First-principles data

* hydroxylated α-Al2O3(0001) slab carrying 15.3 bridging OH groups per square nanometer of surface, C atom (in a molecule with no bond to the surface; bonded to H, 2 C and Ru; one of 4 alike) of intact adsorbed tricarbonyl(1,3-cyclohexadiene)ruthenium, coverage = 0.73/nm2: r2SCAN on r2SCAN+rVV10 geometries ground-state q_Bader(C) -0.10 e, Bader charge of C with the core hole (hole charge included) -1.15 e, screening electrons gained by the adsorbate with the core hole (Bader count, which overstates charge transfer) 0.06, range of initial-state C 1s core-level shifts among like atoms (max − min) 0.32 eV